First-principles data

## rhombohedral perovskite AlLaO3, substitutional F on the O site next to substitutional Sr on the La site, charge 0, atom: Sr with 1 F at 2.54 Å, 11 O at 2.61 to 2.83 Å and 2 Al at 3.22 Å, part of the defect
r2SCAN meta-GGA results
Sr Bader charge q (ground state): 1.62 e